Calculated properties

Crystal  Space group  System  Method  Remark  Result
zinc indium selenide Zn3In2Se6  R3  +2.25% strain applied along the [11-20] axis  MS2  -  calculated band gap 1.3 eV
Ni9AuSb2  P4/mmm  -  SevenNet-l3i5 (machine-learned potential)  -  volume 13 Å³ per atom
Mn-Ni-Al compound MnNiAl2  P4/mmm  -  HSE06 hybrid DFT  doubtful  volume 14 Å³ per atom
manganese tetraboride  Pnnm  ε_biax = +3% in the (100) plane  r2SCAN meta-GGA  -  magnetic moment 0.1 μB per atom
barium cobalt oxide BaCoO2  Cmme  ε_biax = +1.5% in the (010) plane  PBEsol+DMFT  -  largest lasting moment of a d shell in the paramagnet 2.867 μB; largest instantaneous moment of a d shell 2.894 μB
Ga4Al3P3Sb4  R3m  -  r2SCAN meta-GGA  -  volume 25 Å³ per atom
Ba3PbS4  P4/mmm  -  mBJ  -  calculated band gap 2.2 eV
cesium titanium selenide CsTiSe2  C2/c  ε_biax = -2% in the (100) plane  WC  -  magnetic moment 0.2 μB per atom